Calculated properties

With r²SCAN, we obtain for a neutral Al vacancy (site 2 of 4) in Sc2GaAl5N8 [Cm] (64-atom cell) a total spin moment per cell of 3 Bohr magnetons and a maximum spin magnetic moment on a single atom of 0.622 Bohr magnetons. Calculations on a neutral Nb self-interstitial in Br₃NbSe [P2/c] (supercell size: 40 atoms) with GGA-PBEsol yield a total spin moment per cell of 0.965 Bohr magnetons and a maximum spin magnetic moment on a single atom of 0.944 Bohr magnetons. Calculations on an In-on-Ni substitution in NiO₆OsTl₂ [Fm-3m] (substituted fraction x = 1/4) with optB86b-vdW (remark: not the ground state; doubtful: the moment doesn't fit the electron count, so bands are partly filled on this k-mesh) yield a total spin moment per cell of 6.228 Bohr magnetons and a maximum spin magnetic moment on a single atom of 1.564 Bohr magnetons. With DFT-LDA, we obtain for a Ru-on-Co substitution (next to 2 Co and 10 Cu) in Co₂Cu₅Pt [Cmmm] (substituted fraction x = 1/8) (remark: doubtful) a total spin moment per cell of 12.77 Bohr magnetons. Calculations on a neutral H self-interstitial in Cs₂H₄Pd [P4₂/mnm] (supercell size: 28 atoms) with GGA-PBEsol yield a total spin moment per cell of 1 Bohr magnetons and a maximum spin magnetic moment on a single atom of 0.315 Bohr magnetons. With r2SCAN-L, we obtain for a neutral Sc vacancy (site 2 of 3) in ordered Sc₀.₅Al₀.₅N [P2/m] (supercell size: 32 atoms) (remark: doubtful: the moment doesn't fit the electron count, so bands are partly filled on this k-mesh) a total spin moment per cell of 2.345 Bohr magnetons and a maximum spin magnetic moment on a single atom of 0.399 Bohr magnetons. Calculations on Se substituting for I (site 3 of 3) in LuSbI6 [C2] (1 in 24) with r2SCAN+D3(BJ) yield a total spin moment per cell of 1 Bohr magnetons and a maximum spin magnetic moment on a single atom of 0.515 Bohr magnetons. With GGA-PBEsol, we obtain for Fe substituting for Si in tetragonal SiS2 [I-42d] (25% Fe) (remark: doubtful: the moment doesn't fit the electron count, so bands are partly filled on this k-mesh) a total spin moment per cell of 3.6 Bohr magnetons and a maximum spin magnetic moment on a single atom of 2.551 Bohr magnetons. Calculations on a Sb-on-Te substitution in ordered ZnSe₀.₇₅Te₀.₂₅ [Pmm2] (substituted fraction x = 1/4) with r2SCAN+D4 (remark: doubtful: the moment doesn't fit the electron count, so bands are partly filled on this k-mesh) yield a total spin moment per cell of 0.779 Bohr magnetons and a maximum spin magnetic moment on a single atom of 0.175 Bohr magnetons. Calculations on O substituting for F in BaPbF6 [R-3m] (8.33% O) with GGA-PBEsol yield a total spin moment per cell of 1 Bohr magnetons and a maximum spin magnetic moment on a single atom of 0.863 Bohr magnetons. Calculations on a S-on-I substitution in H₄I₂MgO₂ [C2/m] (substituted fraction x = 1/6) with BEEF-vdW yield a total spin moment per cell of 1 Bohr magnetons and a maximum spin magnetic moment on a single atom of 0.527 Bohr magnetons. Calculations on a Zr-on-Cu substitution in chalcopyrite copper indium telluride (substituted fraction x = 1/8) with mBEEF (remark: doubtful: the moment doesn't fit the electron count, so bands are partly filled on this k-mesh) yield a total spin moment per cell of 1.5 Bohr magnetons and a maximum spin magnetic moment on a single atom of 0.839 Bohr magnetons. With r²SCAN, we obtain for a H-on-O substitution (site 3 of 3) in Cr₂O₁₁Ta₂ [R-3m] (substituted fraction x = 1/22) a total spin moment per cell of 1 Bohr magnetons. With r²SCAN, we obtain for a Ni-on-Pt substitution (site 3 of 4) in AuPd₂Pt₉ [P4/mmm] (substituted fraction x = 1/36) (remark: doubtful) a total spin moment per cell of 7.736 Bohr magnetons. Calculations on the neutral F interstitial in orthorhombic perovskite O₃ScV (supercell size: 40 atoms) with r2SCAN+rVV10 yield a total spin moment per cell of 15 Bohr magnetons and a maximum spin magnetic moment on a single atom of 1.644 Bohr magnetons. With GGA-PBEsol, we obtain for a Co-on-Tl substitution in Br₆Na₂TlY [R3] (substituted fraction x = 1/4) a total spin moment per cell of 2 Bohr magnetons and a maximum spin magnetic moment on a single atom of 1.885 Bohr magnetons. Calculations on a Ge-on-S substitution (site 1 of 3) in 6H-zinc sulfide [P6₃mc] (substituted fraction x = 1/24) with optPBE-vdW (remark: doubtful: the moment doesn't fit the electron count, so bands are partly filled on this k-mesh) yield a total spin moment per cell of 0.629 Bohr magnetons and a maximum spin magnetic moment on a single atom of 0.165 Bohr magnetons. Calculations on a Ta-on-Hf substitution in F₆HfMn [Fm-3m] (substituted fraction x = 1/4) with GGA-PBEsol yield a total spin moment per cell of 19 Bohr magnetons and a maximum spin magnetic moment on a single atom of 4.366 Bohr magnetons. Calculations on a Si-on-Li substitution (site 3 of 3) in Li₇O₆Ta [R3] (3.57% Si-doped) with WC yield a total spin moment per cell of 1 Bohr magnetons. With r²SCAN, we obtain for a K-on-Sr substitution in Sr₂SnO₄ (strontium orthostannate) [Cmce] (substituted fraction x = 1/8) a total spin moment per cell of 1 Bohr magnetons and a maximum spin magnetic moment on a single atom of 0.564 Bohr magnetons. With AM05+U, we obtain for a Cd-on-Fe substitution in AlFeLa₂O₆ [I4/m] (substituted fraction x = 1/4) (remark: not the ground state) a total spin moment per cell of 14 Bohr magnetons and a maximum spin magnetic moment on a single atom of 4.228 Bohr magnetons. Calculations on a neutral Cd vacancy (site 1 of 2) in Cd₂MgS₃ [P3m1] (supercell size: 24 atoms) with GGA-PBEsol (remark: doubtful: the moment doesn't fit the electron count, so bands are partly filled on this k-mesh) yield a total spin moment per cell of 0.774 Bohr magnetons and a maximum spin magnetic moment on a single atom of 0.096 Bohr magnetons. With BEEF-vdW, we obtain for a Pt-on-Li substitution in FeLa₂LiO₆ [R-3] (substituted fraction x = 1/4) (remark: not the ground state) a total spin moment per cell of 15 Bohr magnetons and a maximum spin magnetic moment on a single atom of 3.119 Bohr magnetons. Calculations on V substituting for Ti in BaAg2TiF8 [P2/m] (1 in 4) with r²SCAN yield a total spin moment per cell of 1 Bohr magnetons and a maximum spin magnetic moment on a single atom of 0.851 Bohr magnetons. Calculations on a Ni-on-Nb substitution in fergusonite lanthanum niobate [C2/c] (substituted fraction x = 1/4) with r2SCAN+rVV10 yield a total spin moment per cell of 5 Bohr magnetons and a maximum spin magnetic moment on a single atom of 2.187 Bohr magnetons. With r²SCAN, we obtain for a Nb-on-Si substitution (site 2 of 3) in moissanite-6H (silicon carbide) (substituted fraction x = 1/24) a total spin moment per cell of 0.946 Bohr magnetons and a maximum spin magnetic moment on a single atom of 0.422 Bohr magnetons. Calculations on Au substituting for Mg in Ca3MgO4 [Pmmm] (1 in 4) with GGA-PBEsol yield a total spin moment per cell of 1 Bohr magnetons and a maximum spin magnetic moment on a single atom of 0.445 Bohr magnetons. With GAM, we obtain for a Sb-on-Se substitution (site 3 of 3) in ordered PbS₀.₆₂₅Se₀.₃₇₅ [Cm] (16.7% Sb-doped) (remark: doubtful) a total spin moment per cell of 0.166 Bohr magnetons and a maximum spin magnetic moment on a single atom of 0.026 Bohr magnetons. Calculations on a Gd-on-Y substitution in A-type yttrium oxide (substituted fraction x = 1/18) with r²SCAN yield a total spin moment per cell of 7 Bohr magnetons and a maximum spin magnetic moment on a single atom of 6.900 Bohr magnetons. Calculations on O substituting for F in SrHF [P4/nmm] (1 in 8) with optB86b-vdW (remark: doubtful: the moment doesn't fit the electron count, so bands are partly filled on this k-mesh) yield a total spin moment per cell of 0.532 Bohr magnetons and a maximum spin magnetic moment on a single atom of 0.081 Bohr magnetons. With r2SCAN+D3(BJ), we obtain for a Cu-on-Hg substitution (next to 2 Se and 2 Te) in Cd₃Hg₂Se₄Te [P1] (substituted fraction x = 1/6) (remark: doubtful: the moment doesn't fit the electron count, so bands are partly filled on this k-mesh) a total spin moment per cell of 0.572 Bohr magnetons and a maximum spin magnetic moment on a single atom of 0.141 Bohr magnetons. Calculations on a Rh-on-Ge substitution in monoclinic indium germanate (substituted fraction x = 1/8) with r2SCAN-L yield a total spin moment per cell of 1 Bohr magnetons and a maximum spin magnetic moment on a single atom of 0.572 Bohr magnetons.